According to PBEsol+SOC, GdO<sub>4</sub>Sr [Cm] (on the lattice of SrLaO4) has a maximum local spin moment of 6.714 Bohr magnetons and a largest orbital moment magnitude on any atom of 0.010 Bohr magnetons. At the SCAN+rVV10 level, CdGaInSe<sub>2</sub>Te<sub>2</sub> [C2] shows a mean atomic volume of 31 Å³ per atom. According to PBEsol, N<sub>3</sub>NbRuZr [P6<sub>3</sub>22] has a mean atomic volume of 11 Å³ per atom. At the r2SCAN level, monteponite (CdO) (-1.5% biaxial strain in the (110) plane) shows a D<sub>calc</sub> of 8.301 g/cc, a mean nearest-neighbour distance of 2.318 angstrom, a minimum first-shell distance around O of 2.318 angstrom, a distance from O to its farthest first-shell neighbor of 2.355 angstrom and a perpendicular strain ε<sub>⊥</sub> along the (110) normal of 1.622 %. In the lab, unstrained CdO (Fm-3m) shows a density of 8.15 g/cm³ (293 K, crystalline). At the r2SCAN level, ScZrRuZn [F-43m] shows an intrinsic resistivity at 300 K of 41 μΩ·cm. According to SOGGA11-X, In3GaAlAs5 [R3m] has a calculated bandgap energy of 2.2 eV. At the r2SCAN level, HgSnSr [P6<sub>3</sub>mc] (+2% uniaxial strain along [0001]) shows a D(E) averaged from about 0.2 eV below to about 0.2 eV above E<sub>F</sub> of 0.152 states/eV per atom, an energy difference ΔE with respect to the unstrained lattice of 0.459 meV atom⁻¹ and a uniaxial stress (tension positive) of 0.244 GPa. According to PBEsol, CsKNa<sub>2</sub>Te<sub>2</sub> [P4mm] has an electron effective mass m* of 0.22 m0. According to r2SCAN, COZr<sub>2</sub> [R-3m] (at 6 GPa) has an intrinsic resistivity at 300 K of 16 μΩ·cm. At the r2SCAN+D4 level, AsN<sub>2</sub>O<sub>2</sub>Sb [P1] shows an average high-frequency dielectric constant of 3.859 and a direction-averaged n(0) of 1.964. According to PBEsol, Sr3Al2As4 [C2/c] (+0.75% biaxial strain in the (100) plane) has an energy difference ΔE with respect to the unstrained lattice of 0.883 meV atom⁻¹ and a mean in-plane stress σ<sub>∥</sub> (positive = tensile) of 0.703 GPa. According to MACE-MPA-0 (machine-learned potential), AsGaIn<sub>3</sub>P<sub>3</sub> [Cm] has a formation enthalpy of -0.3 eV atom⁻¹. At the PET-OMAD-S (machine-learned potential) level, Al<sub>4</sub>AsInSb<sub>4</sub> [R3m] (on the lattice of GaAl4AsSb4) shows a lowest optical phonon frequency at Γ (imaginary shown as negative) of 31.65 1/cm. According to rVV10, Sn2SSe3 [P-3m1] has a mean atomic volume of 26 Å³ per atom. According to PBEsol, NOP [Cc] (+3% biaxial strain in the (001) plane) has an energy difference ΔE with respect to the unstrained lattice of 4.525 meV atom⁻¹ and a mean in-plane stress σ<sub>∥</sub> (positive = tensile) of 2.187 GPa. At the HSE06 level, AlCNbTi [P6<sub>3</sub>mc] shows a calculated bandgap energy of 0.0 eV.